r2SCAN predicts that Mg2CuZn3(100) surface (P4332) has a surface energy of 1.2 J/m².